Simulation summary

Crystal; Space group; Case; Functional; Remark; Substitutional energy [eV]
La₄AgGa; No. 124; Hf replacing La, 1 in 16; r²SCAN+SOC; -; 0.96
CaZnAsCl; -; Te substituting for Cl in a sheet, 1 in 8; DFT-r2SCAN; -; 3.29
ilmenite-type ZnSnO₃; -; Cu replacing Sn, 1 in 8; DFT-PBEsol; -; 5.00
BaSi4O9; P-6c2; Ge substituting for O (2-fold site), 1 in 18; optB86b-vdW; doubtful: it includes the strain energy of another functional's geometry; 8.82
HgTe; F-43m; Se substituting for Hg, 1 in 16; MACE-MPA-0+D3(BJ) (machine-learned potential); -; 1.09
CaMoO₄; No. 15; Re replacing Mo, 1 in 4; DFT-r2SCAN; -; 2.37
Mn₂Pt₉Sn; No. 123; vanadium replacing Mn, 1 in 4; MS-B86bl; doubtful: it includes the strain energy of another functional's geometry; -0.64
Ti₃CuAl₂; No. 10; Co replacing Cu, 1 in 4; MACE-MPA-0 (machine-learned potential); -; -0.36
PdPtGe; No. 157; Ga replacing Ge (next to 6 Pd and 3 Pt), 1 in 9; PET-OMat-S (machine-learned potential); -; -0.32
Sr2CuO3; Immm; Gd substituting for Sr, 1 in 10; DFT-r2SCAN; doubtful: it includes the strain energy of another functional's geometry; -1.80
Hf₂ZrVN₄; No. 160; Ti replacing Hf (site 2 of 2), 1 in 8; DFT-r2SCAN; doubtful: it includes the strain energy of another functional's geometry; -0.30
AlB2-type CrB₂; No. 191; Ti replacing Cr, 1 in 8; SevenNet-0 (machine-learned potential); -; -2.41
ZnSiO₃; No. 72; Ga replacing Si, 1 in 12; MACE-MPA-0 (machine-learned potential); -; 4.37
YPd2Al3; P6/mmm; Cd substituting for Al, 1 in 18; DFT-PBEsol; -; 0.95
In₃Ga₂Al₃As₈; No. 16; Sn replacing In (site 2 of 3), 1 in 6; r²SCAN+D3(BJ); -; 1.38
ScZn2Ge; P4/mmm; Si substituting for Ge, 1 in 8; DFT-r2SCAN; -; 0.15
Ca₃Ag₂Zn; No. 12; Cd replacing Ag, 1 in 8; PET-MAD-S 1.6 (machine-learned potential); -; -0.13
orthorhombic WP; -; Ag replacing W, 1 in 16; DFT-PBEsol; -; 2.21
La₂Rh₄GaSn₃; No. 21; Bi replacing Sn (4-fold site), 1 in 9; DFT-r2SCAN; -; 0.52
N5S5Cl; C2/c; As substituting for N (site 1 of 3), 1 in 20; HSE06+D3(BJ); doubtful: it includes the strain energy of another functional's geometry; 0.33
SrZn₂; No. 194; Mg replacing Zn (6-fold site), 1 in 24; DFT-PBEsol; -; 0.39
Hf₃Zr₂S₉Se; No. 156; P replacing S (site 7 of 9), 1 in 27; rVV10; doubtful; 2.76
hafnon (HfSiO₄); -; Sn replacing Hf, 1 in 6; DFT-HSE06; doubtful: it includes the strain energy of another functional's geometry; 7.19
RuCd₂C₆N₆; No. 162; Se replacing N, 1 in 18; AM05; doubtful: it includes the strain energy of another functional's geometry; 3.16